Simulation summary

p(2×2)-reconstructed clean Si(100) with buckled dimers, recoil ejection of Si from the surface, kick along the outward normal to the Si atom, which has 4 Si-Si bonds to the surface and lies 1.46 Å below the highest atom, 1.18 nm² cell at 0 K, one trajectory after a recoil of 10.49 eV by r2SCAN molecular dynamics => atomic-sphere magnetic moment of the Si at t = 58.78 fs 0.18 μB, atomic-sphere magnetic moment of the Si at t = 72.53 fs 0.42 μB, atomic-sphere magnetic moment of the Si at t = 89.35 fs 0.50 μB, atomic-sphere magnetic moment of the Si at t = 109.74 fs 0.55 μB